Within HSE, the carbon-sulfur pair (C(i)–S(Si)) in silicon (Si) (charge +1, spin 1/2, about Cs symmetry, nucleus: Si with 1 S at 2.26 Å and 3 Si at 2.32 to 2.38 Å, 3.25 Å from the atom with the most spin, mean of 2 alike) (remark: the isotropic part lacks core polarization) is found to have an isotropic HFCC of ²⁹Si of -20.5 MHz and an anisotropic part b of the silicon-29 hyperfine interaction (where A∥ = a + 2b) of -5.39 MHz.
The hydrogen-silicon pair (H(i)–Si(C)) in 4H-silicon carbide (4H polytype, charge 0, spin 1/2, on the hexagonal site of C, about Cs symmetry, nucleus: Si with 1 H at 1.66 Å and 4 Si at 2.15 to 2.19 Å, part of the defect, 1.66 Å from the atom with the most spin) was studied in r²SCAN on HSE06 geometries (remark: this charge is never the stable one; the isotropic part lacks core polarization), where its isotropic HFCC of ²⁹Si equals -40.4 MHz and its anisotropic part b of the silicon-29 hyperfine interaction (where A∥ = a + 2b) equals -10.5 MHz.
Within r²SCAN on HSE06 geometries, substitutional iron on the silicon site in orthorhombic disilicon dinitride oxide (Si2N2O) in Cmc2_1, orthorhombic (charge +1, spin 3/2, about C1 symmetry, nucleus: Si with 1 O at 1.61 Å and 3 N at 1.71 to 1.75 Å, 3.04 Å from the atom with the most spin) (remark: the ground state is unsure; the isotropic part lacks core polarization) is found to have an isotropic HFCC of ²⁹Si of -6.62 MHz and an anisotropic part b of the silicon-29 hyperfine interaction (where A∥ = a + 2b) of -0.95 MHz.
Within HSE, interstitial H next to interstitial H in α-quartz SiO2 in P3221 (charge -1, spin 1/2, about C2 symmetry, nucleus: Si with 2 H at 1.63 Å and 4 O at 1.68 to 1.73 Å, 1.63 Å from the atom with the most spin) (remark: this charge is never the stable one; the isotropic part lacks core polarization) is found to have an isotropic HFCC of ²⁹Si of 60.9 MHz and an anisotropic part b of the silicon-29 hyperfine interaction (where A∥ = a + 2b) of -12.6 MHz.
C on Si's site in β-Si3N4 in P63/m (charge -1, spin 1/2, about C1 symmetry, nucleus: Si with 4 N at 1.72 to 1.74 Å, 2.52 Å from the atom with the most spin) was studied in HSE (remark: this charge is never the stable one; the isotropic part lacks core polarization), where its isotropic HFCC of ²⁹Si equals -62.7 MHz and its anisotropic part b of the silicon-29 hyperfine interaction (where A∥ = a + 2b) equals -3.48 MHz.